First-principles data

We ran rVV10 on AsSeF (space group #11) and found that its volume per atom is 21 Å3/atom.